Calculated properties

Calculations on trigonal Mo4W2Ta3 (space group P-3m1) with r2SCAN+rVV10 yield a formation enthalpy of -0.14 eV per atom.

With r2SCAN, we obtain for the (01-11) facet of trigonal Cu2PbSiS4 (space group P3_221) (remark: may be polar) a surface energy per unit area of 0.43 J/m².

With r2SCAN, we obtain for tetragonal Fe4Zr4Si7 (space group I4/mmm) a volumetric mass density of 6.06 g/cm3, a decomposition energy (negative if stable) of -15 meV atom⁻¹ and a Fermi-level density of states of 0.38 per eV per atom.

Calculations on orthorhombic Ti4N3 (space group Cmmm) with r2SCAN yield a shear modulus of 127 GPa and an elastic modulus (E) of 324 GPa.

With the study of adsorption in HSE06+D4 (starting from r2SCAN's structures), we obtain for the (104) facet of tetragonal Ni4La2LiGe3 (space group P-4m2) (remark: on one of two sides that nearly tie) an E_ads(H) from HSE06+D4 of -1.07 eV, an energy of adsorption of CO from the D4-corrected HSE06 hybrid functional of -2.27 eV and a HSE06-D4 adsorption energy of H relative to that of CO of 1.21 eV.

Calculations on triclinic Ti5Sr5O13 (space group P-1) with r2SCAN yield a bulk elastic modulus of 140 GPa.

With r2SCAN, we obtain for cubic SnRh4Ti4Sb3 (space group P-43m) a magnetic moment per atom of 0.00 Bohr magnetons per atom.

With r2SCAN, we obtain for ZrZnAl2 (space group P4/mmm) a calculated VBM–CBM gap of 0.00 eV.

Calculations on the (010) facet of orthorhombic Bi3Ag (space group Imm2) with RPBE yield a ΔE_OH* (RPBE) of 0.65 eV, a ΔE_OOH* (RPBE) of 3.89 eV and an E_ads(OH) − E_ads(OOH) (RPBE) of -3.236 eV.

With r2SCAN, we obtain for Zr7Pd16Ga8Bi (space group Fm-3m) an average volume per atom of 16.8 A^3/atom.

Calculations on CrSiF6 (space group P-1) with r2SCAN+U yield a bulk elastic modulus of 30 GPa.

With r2SCAN+D4, we obtain for the (0001) facet of beta-ZrNCl an E_vac − E_VBM of 6.88 eV.